tetragonal SnAg8 (space group I4/mmm, tetragonal) was studied in GFN1-xTB (tight binding), where its lowest zone-centre optic mode frequency (negative when imaginary) equals 82.12 cm^-1.

Within vdW-DF2, trigonal Hf3SSe5 (space group P31m, trigonal) is found to have a lowest zone-centre optic mode frequency (negative when imaginary) of 43.56 cm^-1.

Within SevenNet-0 (machine-learned potential), monoclinic Al4GaB3Sb8 (space group Cm, monoclinic) is found to have a lowest zone-centre optic mode frequency (negative when imaginary) of 41.87 cm^-1.

Within PET-OMat-S (machine-learned potential), tetragonal Co4Pd3Pt (space group I4/mmm, tetragonal) is found to have a lowest zone-centre optic mode frequency (negative when imaginary) of 94.40 cm^-1.

Within MACE-MPA-0 (machine-learned potential), tetragonal In2CdGeP4 (space group I-42m, tetragonal) is found to have a lowest zone-centre optic mode frequency (negative when imaginary) of 62.18 cm^-1.

Rh5Ni (space group Cmmm) was studied in SevenNet-0 (machine-learned potential), where its lowest zone-centre optic mode frequency (negative when imaginary) equals 118.9 cm^-1.

LuCu5 (space group F-43m) (on the lattice of UCu5) was studied in r2SCAN meta-GGA, where its lowest zone-centre optic mode frequency (negative when imaginary) equals 95.85 cm^-1.

Within DFT (PBEsol), TlUF6 (space group R-3) is found to have a lowest zone-centre optic mode frequency (negative when imaginary) of 32.94 cm^-1.

Within DFT (PBEsol), tetragonal RhCo (space group P4/nmm, tetragonal) is found to have a lowest zone-centre optic mode frequency (negative when imaginary) of 148.6 cm^-1.

trigonal Co8MoWTa2 (space group P3m1, trigonal) was studied in EAM (force field), where its lowest zone-centre optic mode frequency (negative when imaginary) equals 53.07 cm^-1.

tetragonal Ni5Fe (space group P4/mmm, tetragonal) was studied in PET-OMat-S (machine-learned potential), where its lowest zone-centre optic mode frequency (negative when imaginary) equals 108.3 cm^-1.

Within DFT-LDA, tetragonal GaCoGe (space group P4/nmm, tetragonal) (remark: doubtful) is found to have a lowest zone-centre optic mode frequency (negative when imaginary) of 112.3 cm^-1.